## substitution of H<sub>2</sub>O in [Ru(H<sub>2</sub>O)<sub>6</sub>]²⁺ by I⁻ to give [RuI(H<sub>2</sub>O)<sub>5</sub>]⁺ in water
LC-ωPBE-D3(BJ)/SMD//B3LYP-D4 with no outer waters results
remark: the same calculation in ωB97M-V/SMD missed its lab check; the method's mean absolute error on like measurements is 10.4 log units
log10 of the binding constant at 25 °C: 7.5

## a-Ga-Zn-O (cation ratio Ga:Zn = 5:1), O atom (bonded to 3 Ga; 3.41 Å from the defect) at an O vacancy (charge +2; the missing O was bonded to 3 Ga; nearest metals Ga at 1.5 Å, Ga at 2.0 Å, Ga at 2.8 Å, Ga at 3.0 Å and Ga at 3.4 Å)
HSE06 on r2SCAN geometries results
remark: such values missed their lab check; a learned potential made the glass; the sign means little, as η is near 1
quadrupole coupling C_Q of ¹⁷O: 4.01 MHz

## amorphous Ga-Zn oxide (Ga:Zn = 1:5), O atom (bonded to 4 Zn; 3.46 Å from the defect) at interstitial H (charge -1; as a hydroxyl; nearest metals Zn at 2.2 Å, Zn at 2.3 Å, Zn at 2.3 Å, Zn at 2.4 Å and Zn at 2.5 Å)
r²SCAN results
remark: not checked against measurements; a learned potential made the glass; it may ionize in a larger cell; metals trap two of the electrons, and in HSE06 such forms are almost never as stable as charge +1; without the cell's charged background, about 0.2 eV higher per unit of positive charge; with the core hole its sign may differ
initial-state O 1s binding-energy shift (relative to its element's mean in the defect-free film): -0.51 eV
initial-state O 1s binding-energy shift (relative to the same atom without the defect): -0.25 eV

## otherwise adsorbate-free InN(11-20) surface, reaction NH3(g) + CH3* → NH2* + CH4(g) (exchange with a surface group; the molecule's H atom bonds to the surface group's C atom, and the rest of the molecule stays on the surface) at a surface In atom, N-H at a neighbouring site, 1.40 nm² periodic surface cell
transition-state theory on HSE06-D3(BJ)//r2SCAN+rVV10 results
remark: not checked against measurements
log10 of the rate of crossing the barrier in s⁻¹ (from the gas at 1 Torr, per free site, 400 °C): 0.1
log10 of the rate of crossing the barrier in s⁻¹ (from the gas at 1 Torr, per free site, 550 °C): 0.4
log10 of the rate of crossing the barrier in s⁻¹ (from the gas at 1 Torr, per free site, 700 °C): 0.7
log10 of the rate constant of crossing the barrier in s⁻¹ (from the adsorbed state, 400 °C): 0.1
log10 of the rate constant of crossing the barrier in s⁻¹ (from the adsorbed state, 550 °C): 2.4
log10 of the rate constant of crossing the barrier in s⁻¹ (from the adsorbed state, 700 °C): 4.0

## HfF<sub>4</sub> surface with (100) orientation, reaction Hf(dmae)2* + F* + Hdmae(g) → Hf(dmae)3* + HF(g) (dmae = 2-dimethylaminoethoxide) at a top Hf atom (originally bonded to 6 F), A = 1.52 nm² per surface cell
ωB97M-V//r2SCAN+rVV10 results
remark: not checked against measurements; a state may be metastable
reaction energy of the ligand's uptake: -0.02 eV

## non-crystalline InGaZnO<sub>4</sub> with an adsorbate-free surface, reaction WF6 → WF5* + F* (dissociative adsorption), lateral cell size 1.16 nm²
RPBE//r2SCAN+rVV10 results
remark: not checked against measurements; one patch of a glass that a learned potential made; other bonds change too
reaction energy (from the separated reactants to the product): -1.11 eV

## PH3 adsorbed on GaN(10-10), with one OH on each top Ga and one H on each top N, coverage 1.01 per nm², intact
r2SCAN+rVV10 results
shortest nonbonded distance from adsorbate P to surface H: 2.75 Å
largest change in P-H bond length on adsorption: -0.003 Å

## a-In-Zn-O (cation ratio In:Zn = 1:3), O atom (neighbours Zn at 1.81 Å (which has 3 O), Zn at 1.88 Å (4 O), Zn at 2.06 Å (4 O), Zn at 2.07 Å (4 O); 2.76 Å from the defect) at an O vacancy (charge +2; the missing O was bonded to 1 In and 3 Zn; nearest metals Zn at 2.4 Å, In at 2.4 Å, Zn at 2.5 Å, Zn at 2.7 Å and Zn at 2.9 Å)
LAK ΔSCF on r2SCAN geometries results
remark: not checked against measurements; a learned potential made the glass; without the cell's charged background, about 0.2 eV higher per unit of positive charge
core-level O 1s binding-energy shift (relative to its element's mean in the defect-free film): 0.71 eV